## Al₇BN₈ [Cm], nitrogen-site bromine, chemically ordered alloy, host site 2a with 1 B/3 Al coordination, d_avg = 1.83 Å, Δμ = 0 relative to the pure elements
rev-vdW-DF2 with HSE06 band edges results
remark: a lower state may be missing; not converged with the cell's size; not checked against measurements
formation energy with Fermi level in mid gap: 4.74 eV
most stable charge with Fermi level in mid gap: 2 e

## reaction Ru(PhEt)(chd)(g) + 5/2 CH3OH(g) → Ru(s) + 7 C2H4(g) + 5/2 CO(g), PhEt: ethylbenzene, chd: 1,3-cyclohexadiene
ωB97M(2) with measured sublimation enthalpies results
remark: the same calculation in ωB97M-V missed its lab check
reaction enthalpy at 298 K: 4.79 eV

## β-Ga₂O₃, calcium–tin defect pair (Ca_Ga–Sn_Ga), charge +1, spin 1/2, on the Ga site with 6 O at a mean 2.00 Å and the Ga site with 6 O at a mean 2.00 Å, about C1 symmetry, nucleus: Ca with 6 O at 2.12 to 2.32 Å, part of the defect, 2.3 Å from the atom with the most spin
r2SCAN on HSE06 geometries results
remark: the isotropic part lacks core polarization
isotropic ⁴³Ca hyperfine coupling a: 2.56 MHz
axial ⁴³Ca hyperfine coupling b (A∥ = a + 2b): -0.38 MHz

## reaction Hf(Cp)* + H* → Hf* + CpH* on Hf/N-terminated HfN(100)
harmonic transition-state theory on r2SCAN+rVV10//rev-vdW-DF2 results
remark: the same calculation in rev-vdW-DF2 missed its lab check on barriers; a lower minimum lies just before the saddle; only an estimate, as no saddle converged
log10 of the forward rate constant in s⁻¹ (200 °C, per site at unit coverages): -14.6
log10 of the forward rate constant in s⁻¹ (300 °C, per site at unit coverages): -9.9
log10 of the forward rate constant in s⁻¹ (400 °C, per site at unit coverages): -6.5

## amorphous In-Ga-O with In:Ga = 2:1, O atom (neighbours Ga at 1.86 Å (which has 4 O), Ga at 2.08 Å (4 O), In at 2.13 Å (5 O), In at 2.47 Å (6 O); 2.46 Å from the defect) at an O vacancy (charge 0; the missing O was bonded to 1 In and 2 Ga; nearest metals In at 1.8 Å, Ga at 1.8 Å, Ga at 2.7 Å, Ga at 3.0 Å and In at 3.6 Å)
r2SCAN ΔSCF results
remark: not checked against measurements; a learned potential made the glass; the structure isn't a minimum in HSE06; it may ionize in a larger cell
core-level O 1s binding-energy shift (relative to its element's mean in the defect-free film): 0.32 eV

## zinc-blende GeSi, interstitial hydrogen, ordered model, q = +1
HSE06 (partly with r2SCAN force constants) + T-matrix results
remark: not checked against measurements; the real, disordered material conducts heat much less well; rough, as an atom is too loosely held to be harmonic
lowest resonant phonon-scattering frequency (sharp or broad, from the scattering phase shifts): 2.3 THz

## amorphous SiO2 with 4.1 F per nm², etch step (*O)2SiF2 + Cl(g) → (*O)SiClF2 + *O• (Cl• breaking the Si-O back bond, from the Si side; once the site has reacted with 1 HF), at a site where one Si atom starts bonded to F at 1.56, F at 1.57, O at 1.60, O at 1.60 Å, 1.45 nm² cell
transition-state theory on r2SCAN+rVV10 results
remark: this method missed its lab check on barriers; one patch of a glass that a learned potential made; one site of one small amorphous model; semilocal DFT tends to lower or remove radicals' barriers; the surface is metastable, as it has a lower form
log10 of the rate constant of crossing the barrier in s⁻¹ (from the adsorbed state, 25 °C): -9.5
log10 of the rate constant of crossing the barrier in s⁻¹ (from the adsorbed state, 250 °C): -0.4
log10 of the rate constant of crossing the barrier in s⁻¹ (from the adsorbed state, 600 °C): 4.4

## two WSSe layers sliding from AbA BcB to AbA CaC stacking, the top one S-W-Se and the bottom one Se-W-S from below, out-of-plane pressure of 2 GPa, stacking labeled bottom to top, anions in uppercase
r2SCAN+rVV10 results
remark: not checked against measurements
energy of a shear domain wall (Frenkel-Kontorova model): 1.275 eV/nm
energy of a tensile domain wall (Frenkel-Kontorova model): 2.024 eV/nm
width of a tensile domain wall (Frenkel-Kontorova model): 5.21 nm

## zinc-blende AsGa [F4̄3m], carbon–vacancy defect pair (C_As–V_As), N↑ − N↓ equivalent to 1 μB at q = -1 and 0 μB at q = -2
DD-r2SCAN + one-dimensional multiphonon theory with HSE06 coupling results
remark: one charge is never the lowest (negative U); the pair isn't bound at some charges; one vibration describes it poorly; the carrier changes its orbital on the way; such values missed their lab check badly, and real capture can be far faster
direct multiphonon capture cross-section at 300 K (electron capture at charge -1): 1.4e-16 cm²

## diamond cubic Si [Fd-3m], Au on Si's site next to interstitial Mn, charge 0, spin 2, about Cs symmetry, nucleus: Mn with 9 Si at 2.50 to 2.77 Å and 1 Au at 2.54 Å, part of the defect and with the most spin
r2SCAN on HSE06 geometries results
remark: not checked against measurements; sensitive to the k-mesh
quadrupole coupling eQVzz/h of ⁵⁵Mn: -32.9 MHz

## CMo [P6̄m2], gold diffusing by the vacancy mechanism, occupying the Mo lattice site, associated with a missing Mo atom
DFT-r2SCAN results
remark: not checked against measurements; activation energies built on it missed their lab check
migration barrier (within the (001) plane): 3.63 eV
upper bound on the migration barrier (in all three dimensions): 4.07 eV
top of the highest hop in which the guest moves (above the lowest guest-vacancy pair): 2.97 eV

## Pd₂Si [P6̄2m], palladium-site aluminum, lowest-energy inequivalent site, rich limits bounded by the elemental phases or spontaneous vacancy formation, competing compounds not considered
PBEsol on r2SCAN geometries results
remark: not checked against measurements
solution energy (Pd-rich, Al from bulk Al): 0.43 eV
solution energy (Si-rich, Al from bulk Al): -0.71 eV

## defect complex V_O + 2 H near the heterointerface of an amorphous HfO₂ film on amorphous SiO₂, 5.5 angstroms inside the SiO₂ (amorphous) from interface 1
HISS results
remark: one site in one model; shallow levels aren't counted; the passivant doesn't stay bonded at the defect; its depth differs with its charge
stable charge with the Fermi level at the VBM of amorphous HfO2: 4 e
stable charge with the Fermi level at the CBM of amorphous HfO2: 0.00 e

## substitutional Zn on an Hf site near the amorphous HfO₂/amorphous In₃GaZn₂O₈ interface, 0.1 Å from interface 1 in a-In₃GaZn₂O₈, coordinated by 6 O
HISS results
remark: one site in one model; a metastable level in HSE06; the same calculation in HSE06 missed its lab check
transition level above valence band of amorphous In3GaZn2O8 (-1/-2): 1.43 eV

## HfO₄Zr [Pc], lanthanum–tungsten defect pair (La_Zr–W_Hf), polar orthorhombic phase, Hf and Zr in alternate (001) planes, charge -2, spin 3/2, about C1 symmetry, nucleus: Zr with 7 O at 2.05 to 2.22 Å, 3.48 Å from the atom with the most spin
DFT-HSE06 results
remark: not checked against measurements
quadrupole coupling eQVzz/h of ⁹¹Zr: 30.0 MHz
field-gradient asymmetry η: 0.74

## clean InP(110) slab, Mo atom (bonded to 6 F, and to P of the surface) of intact adsorbed MoF6, adsorbed at an areal density of 0.68/nm²
r2SCAN on r2SCAN+rVV10 geometries results
Bader charge of Mo (ground state): 2.91 e

## amorphous In-Zn oxide (In:Zn = 1:3), O atom (bonded to 1 In and 3 Zn; 3.09 Å from the defect) at an O vacancy with one H 4.1 Å away (charge -1; as H on metal; the missing O was bonded to 1 In and 3 Zn; the metals nearest to the vacant site are In at 1.4 Å, Zn at 1.8 Å, Zn at 2.1 Å, Zn at 2.7 Å and Zn at 3.3 Å)
HSE06 on r2SCAN geometries results
remark: such values missed their lab check; a learned potential made the glass; it may ionize in a larger cell; metals trap two of the electrons, and in HSE06 such forms are almost never as stable as charge +1
quadrupole coupling C_Q of ¹⁷O: -2.81 MHz

## amorphous phase of In-Ga-Zn-O with 2:3:1 cation stoichiometry, O atom (bonded to 3 In and 1 Zn; 2.88 Å from the defect) at interstitial H (charge -1; as H on metal; nearest metals Ga at 1.9 Å, In at 1.9 Å, Ga at 3.0 Å, Ga at 3.2 Å and Ga at 3.3 Å)
LAK on r2SCAN geometries results
remark: such values missed their lab check; a learned potential made the glass; usually not the lowest form at this charge
quadrupole coupling C_Q of ¹⁷O: -3.03 MHz

## reaction Ru(dmbd)(CO)2* → Ru(CO)2* + dmbd* on Al/Ru-terminated RuAl(110), dmbd: 2,3-dimethylbutadiene
RPBE//rev-vdW-DF2 results
remark: this method puts whole depositions too far uphill
reaction energy (each species adsorbed separately): -0.03 eV

## Al [Fm3̄m], interstitial helium, helium pressure of 1 bar, provided no compound is formed
DFT-r2SCAN results
remark: not checked against measurements
log10 of the solubility in He atoms per host atom (100 °C): -58.2
log10 of the solubility in He atoms per host atom (400 °C): -34.7
log10 of the solubility in He atoms per host atom (800 °C): -23.8

## amorphous In-Zn oxide (In:Zn = 5:1), O atom (bonded to 2 In and 2 Zn; 2.67 Å from the defect) at an O vacancy (charge 0; the missing O was bonded to 3 In and 1 Zn; nearest metals In at 2.1 Å, Zn at 2.1 Å, In at 2.1 Å, In at 2.4 Å and In at 3.8 Å)
LAK on r2SCAN geometries results
remark: such values missed their lab check; a learned potential made the glass; it may ionize in a larger cell
quadrupole coupling C_Q of ¹⁷O: -2.29 MHz

## amorphous In-Zn oxide (In:Zn = 1:2), Zn atom (bonded to 4 O; 3.69 Å from the defect) at interstitial H (charge -1; as H on metal; nearest metals Zn at 1.8 Å, In at 1.9 Å, In at 2.3 Å, Zn at 2.8 Å and Zn at 3.2 Å)
HSE06 on r2SCAN geometries results
remark: such values missed their lab check; a learned potential made the glass; usually not the lowest form at this charge; includes a lasting rearrangement of the glass
quadrupole coupling C_Q of ⁶⁷Zn: 16.9 MHz

## Co(CH₂CHCH₂)(CO)₃* dissociation to Co(CH₂CHCH)(CO)₃* + H* on the (111) face of Si-terminated CoSi₂ carrying 2.7 N(CH₃)₂ per nm², surface cell area 1.49 nm²
rev-vdW-DF2 results
C-H distance in the transition state (breaking bond): 1.60 Å
magnitude of the transition state's imaginary frequency (rigid slab): 764 cm-1
net Bader charge on the adsorbate in the transition state: -1.30 e
zero-point correction to the forward barrier: -0.16 eV

## clean monoclinic ZrO₂(1̄11) slab, F atom (in F4W; bonded to W, and to Zr of the surface; F-W 2.18 Å, F-surface Zr 2.10 Å) of the adsorbed product of the step WF5* → WF4* + F* (earlier: WF6 dissociates at its bond to F), adsorbed at an areal density of 0.75/nm²
r2SCAN ΔSCF on r2SCAN+rVV10 geometries results
remark: not checked against measurements; the product may have lower forms
core-level F 1s binding-energy shift (relative to F bonded to W in gaseous WF6): -3.62 eV
initial-state part of the F 1s shift (relative to F bonded to W in gaseous WF6): -2.39 eV
final-state (screening) part of the F 1s shift (relative to F bonded to W in gaseous WF6): -1.23 eV